First-principles data

Cu2ZnSnS2Te2 [Fmm2] by HSE06 => hole mass (harmonic mean over directions) 0.250 m_e
Cs3RbTe2 [P-4m2] by PBEsol+D3(BJ) => hole mass (harmonic mean over directions) 1.602 m_e
MgCd3S2Se2 [Fmm2] by rMGGAC => hole mass (harmonic mean over directions) 0.517 m_e
PtTiO4 [I41md] by r2SCAN => hole mass (harmonic mean over directions) 1.444 m_e
Pb2MgSnTe4 [R3m] by PBEsol => hole mass (harmonic mean over directions) 0.121 m_e
Zn5STe4 [R3m] by PBEsol => hole mass (harmonic mean over directions) 0.196 m_e, shear modulus (Hill average) 24.86 GPa, Young's modulus (Hill average) 64.58 GPa, elastic constant C11 91.05 GPa, elastic constant C12 36.41 GPa
Ti2ZrSe3H3I3 [Cm] by MS-B86bl => hole mass (harmonic mean over directions) 0.968 m_e
PbTiZn2O6 [R3] by N12 (remark: doubtful) => hole mass (harmonic mean over directions) 1.938 m_e
Al3BAs2P2 [Fmm2] by r2SCAN => hole mass (harmonic mean over directions) 0.297 m_e, highest zone-centre vibration of the computed cell 607.2 cm⁻¹, energy of mixing from B2AsP and Al2AsP in the P-4m2 structure 112.8 meV/atom
BiLuSr2O6 [Fm-3m] by r2SCAN (remark: doubtful) => hole mass (harmonic mean over directions) 0.916 m_e
MgThI2Br4 [C2/m] by BEEF-vdW => hole mass (harmonic mean over directions) 2.612 m_e, highest zone-centre vibration of the computed cell 257.6 cm⁻¹, energy of mixing from MgThI6 and MgThBr6 in the P-31m structure 2.800 meV/atom
Al2Ga5P4As3 [R3m] by PBEsol => hole mass (harmonic mean over directions) 0.200 m_e, shear modulus (Hill average) 46.73 GPa, Young's modulus (Hill average) 117.0 GPa, elastic constant C11 149.2 GPa, elastic constant C12 47.45 GPa
MgCa2B2O6 [C2/m] by PBEsol (remark: doubtful) => hole mass (harmonic mean over directions) 1.457 m_e
HfSn4S6Se4 [P3m1] by rev-vdW-DF2 (remark: doubtful: the gap is so narrow that the bands may be inverted) => hole mass (harmonic mean over directions) 0.256 m_e
Ga5Al3Sb2As6 [Amm2] by r2SCAN (remark: doubtful) => hole mass (harmonic mean over directions) 0.163 m_e
Al4NAs2Sb [I-4] by TASK (remark: doubtful) => hole mass (harmonic mean over directions) 0.373 m_e
BVO4 [I41/amd] by HLE17 => hole mass (harmonic mean over directions) 2.251 m_e
IrNaSe2 [R-3m] by LDA => hole mass (harmonic mean over directions) 0.911 m_e
InSeO3F [P21/m] by HSEsol+SOC => hole mass (harmonic mean over directions) 1.400 m_e
NaInS2 [P-3m1] by LDA => hole mass (harmonic mean over directions) 0.678 m_e
MgAgInSe3 [Cm] by optB86b-vdW (remark: doubtful: the gap is so narrow that the bands may be inverted) => hole mass (harmonic mean over directions) 0.852 m_e
GaAgCdSe2S [P1] by r2SCAN+SOC (remark: doubtful) => hole mass (harmonic mean over directions) 0.928 m_e
La2C2N4IBr [Pm] by AM05 (remark: doubtful) => hole mass (harmonic mean over directions) 0.736 m_e
SnZnBr6 [R-3] by r2SCAN => hole mass (harmonic mean over directions) 0.650 m_e
GaPt2Zr2Sb [I-42d] by GLLB-SC => hole mass (harmonic mean over directions) 0.491 m_e
Al6P5Sb [P3m1] by MS-B86bl => hole mass (harmonic mean over directions) 0.288 m_e
LiRbTeF6 [P312] by PBEsol+D3 (remark: doubtful) => hole mass (harmonic mean over directions) 6.589 m_e
GaAuSe2O8 [C2/m] by PBEsol (remark: doubtful) => hole mass (harmonic mean over directions) 4.074 m_e
CuZnSr4O6 [C2/m] by PBEsol (remark: doubtful) => hole mass (harmonic mean over directions) 1.995 m_e
HfAl2O5 [C2/c] by r2SCAN+D3(BJ)-ATM => hole mass (harmonic mean over directions) 1.287 m_e
ZnMg3Se2Te2 [C2] by PBEsol+D3(BJ) => hole mass (harmonic mean over directions) 0.444 m_e
GeTiO3 [P21/m] by rVV10 => hole mass (harmonic mean over directions) 1.296 m_e, highest zone-centre vibration of the computed cell 767.8 cm⁻¹